First-principles data

Task: estimate the RPBE on r2SCAN geometries result for migration of the Ni interstitial in titanium disilicide (TiSi2) (space group Cmcm, #63) (axes a < c < b) (remark: not checked against measurements).
Answer: activation energy for migration within the (010) plane 3.03 eV, upper limit on the migration energy for diffusion in all three dimensions 3.39 eV and highest saddle-point energy along the Ni diffusion path relative to bulk Ni 3.03 eV

Task: estimate the optB86b-vdW on r2SCAN geometries result for Ti migration by the vacancy mechanism in V2N (space group P-31m) (on V's site, paired with a vacancy of V) (remark: not checked against measurements; a lower path may be missing; activation energies built on it missed their lab check).
Answer: activation energy for migration within the (001) plane 2.54 eV, upper limit on the migration energy for diffusion in all three dimensions 2.54 eV and highest saddle-point energy for solute jumps, relative to the most stable solute–vacancy pair 2.35 eV

Q: What does optB86b-vdW on r2SCAN geometries give for vacancy-mediated Nb diffusion in zirconium disilicide (ZrSi2) (space group Cmcm, #63) (replacing Zr, paired with a vacancy on the Zr sublattice, axis lengths c < a < b) (remark: not checked against measurements; activation energies built on it missed their lab check)?
A: The activation energy for migration within the (010) plane is 5.33 eV, the upper limit on the migration energy for diffusion in all three dimensions is 5.75 eV and the highest saddle-point energy for solute jumps, relative to the most stable solute–vacancy pair is 5.37 eV.

Q: What does PBEsol on r2SCAN geometries give for Ga migration by the vacancy mechanism in OsAl (space group Pm-3m) (on Os's site, paired with a vacancy of Os) (remark: not checked against measurements; an upper bound; activation energies built on it missed their lab check)?
A: The activation energy for migration in three dimensions is 3.18 eV and the highest saddle-point energy for solute jumps, relative to the most stable solute–vacancy pair is 2.40 eV.

Q: What does r2SCAN meta-GGA give for migration of the Ge interstitial in titanium carbide (TiC) (space group Fm-3m, #225) (remark: not checked against measurements)?
A: The activation energy for migration in three dimensions is 3.65 eV, the highest saddle-point energy along the Ge diffusion path relative to bulk Ge is 9.97 eV, the relative energy of the true interstitial configuration, referenced to the most stable configuration with the atom on a host site is 1.43 eV and the activation energy for migration as a true interstitial, with no stop on a host atom's site is 2.23 eV.

Q: What does RPBE on r2SCAN geometries give for migration of the Ge interstitial in niobium diboride (NbB2) (space group P6/mmm, #191) (remark: not checked against measurements; a lower path may be missing)?
A: The activation energy for migration within the (001) plane is 3.21 eV, the upper limit on the migration energy for diffusion in all three dimensions is 3.55 eV, the highest saddle-point energy along the Ge diffusion path relative to bulk Ge is 12.39 eV and the activation energy for migration as a true interstitial, with no stop on a host atom's site is 0.44 eV.

Q: What does DD-PBE0 give for diffusion of the pair of substitutional As and a vacancy on Si sites along the Σ9 (221)[1-10] symmetric tilt grain boundary in diamond-cubic Si (q = 0 e) (remark: not checked against measurements; the saddle's electronic state is unsure)?
A: The migration barrier E_m, [1-10] direction is 1.42 eV, the lowest-direction migration energy relative to bulk is 0.31 eV and the migration barrier in the easiest direction minus the bulk's, plus the segregation energy is -0.21 eV.

Task: estimate the HSE06 hybrid DFT result for diffusion of O-site S via O vacancies in rhombohedral LAO (path: the lowest for long-range travel, charge +2) (remark: an unconfirmed saddle; not checked against measurements).
Answer: barrier height for migration 1.25 eV

Q: What does optB86b-vdW on r2SCAN geometries give for Zr migration by the vacancy mechanism in Mo3Al (space group Pm-3n) (on Mo's site, paired with a vacancy of Mo) (remark: not checked against measurements; an upper bound; activation energies built on it missed their lab check)?
A: The activation energy for migration in three dimensions is 3.81 eV and the highest saddle-point energy for solute jumps, relative to the most stable solute–vacancy pair is 3.15 eV.

Q: What does RPBE on r2SCAN geometries give for vacancy-mediated Si diffusion in hafnium diboride (HfB2) (space group P6/mmm, #191) (substitutional on the Hf site, paired with V_Hf) (remark: not checked against measurements; activation energies built on it missed their lab check)?
A: The activation energy for migration within the (001) plane is 4.49 eV, the upper limit on the migration energy for diffusion in all three dimensions is 7.99 eV and the highest saddle-point energy for solute jumps, relative to the most stable solute–vacancy pair is 4.49 eV.

Task: estimate the RPBE on r2SCAN geometries result for vacancy-mediated Ir diffusion in rhodium silicide (RhSi) (space group Pnma, #62) (at a Rh lattice site with a paired Rh vacancy, cell axes ordered b < a < c) (remark: not checked against measurements; activation energies built on it missed their lab check).
Answer: activation energy for migration in the [100] direction 2.75 eV, upper estimate of the hopping barrier for two-dimensional migration within the (001) plane 2.99 eV, upper limit on the migration energy for diffusion in all three dimensions 3.49 eV and highest saddle-point energy for solute jumps, relative to the most stable solute–vacancy pair 2.75 eV

Task: estimate the optB86b-vdW on r2SCAN geometries result for Bi migration by the vacancy mechanism in TiAlN2 (space group I41/amd) (an ordered alloy, on N's site, paired with a vacancy of N) (remark: not checked against measurements; activation energies built on it missed their lab check).
Answer: activation energy for migration within the (001) plane 3.44 eV, upper limit on the migration energy for diffusion in all three dimensions 3.50 eV and highest saddle-point energy for solute jumps, relative to the most stable solute–vacancy pair 2.51 eV